Simulation summary

Y-substituted polar orthorhombic HfO2 with Y on 6.25% of cation sites, having compensating vacancies on 1.56% and uncompensated vacancies on 3.12% of its O sites, zero stress, single Hf30Y2O61 SQS, single domain, axis 1 ∥ long axis, axis 3 ∥ P (fluorite reference)
functional: r2SCAN+rVV10
remark: not checked against measurements; an electronic state is unsure
piezoelectric tensor component e33: -1.48 C/m²
piezoelectric tensor component e31: -1.22 C/m²
piezoelectric tensor component e32: -1.26 C/m²
piezoelectric tensor component e15: -0.16 C/m²
piezoelectric tensor component e24: 0.57 C/m²